Simulation summary

According to r2SCAN meta-GGA, triclinic Zr6Bi7PrO24 (space group P1, #1) has a ρ of 7.48 g cm⁻³ and an energy relative to the most stable decomposition products of 33 meV per atom.

According to r²SCAN+rVV10, Ge4Se9 (space group Pca21) has a m_h* along the lightest direction of 0.71 m_0, a hole effective mass in the heaviest direction of 13.72 m_0, an abs(E_v↑ − E_v↓) of 0.00 eV and a splitting between the top two valence bands at the VBM of 0.04 eV.

At the HSE06 hybrid DFT level, triclinic RhIn32S31 (space group P1, #1) shows a calculated E_g of 1.14 eV.

At the DFT (PBEsol) level, the (013) surface of orthorhombic Ni4Sc5Si6 (space group Immm, #71) (non-spin-polarized) shows a surface energy γ of 1.83 J/m^2.

According to r2SCAN meta-GGA, the point defect Cu(i) in monoclinic Al3YN4 (space group Cm, #8) (remark: with the framework broken) has an interstitial copper binding energy of -2.97 eV.

At the r²SCAN+rVV10 level, Tm2(CN2)3 (space group C2/m) shows a shear modulus of 53 GPa and a Young's modulus (Y) of 139 GPa.

At the r2SCAN meta-GGA level, the (210) surface of ullmannite-type IrBiSe shows a surface energy γ of 0.97 J/m^2.

At the a search for hops corrected in HSE06 (with a learned potential, which alone relaxed some or all structures) level, tetragonal SnPbO3 (space group I4/m, #87) shows a HSE06 migration barrier of interstitial Cu along the lowest-energy path of 0.293 eV.

At the r2SCAN meta-GGA level, orthorhombic AlHf2Ge3 (space group Amm2, #38) shows an atomic volume of 17.6 Å³/atom.

According to HSE06+D3, Ge3Se2S (space group Pnma) has a calculated direct band gap of 1.53 eV, a calculated E_g (with SOC) of 1.51 eV, a ρ of 4.99 g cm⁻³ and an energy relative to the most stable decomposition products of 4 meV per atom.

At the r2SCAN meta-GGA level, YAg3Cl6 (space group C2/m) shows a bulk modulus B of 23 GPa.

According to r²SCAN+U+rVV10, the (120) surface of Ni3(AsO4)2 (space group Cmce) has a surface energy γ of 1.49 J/m^2.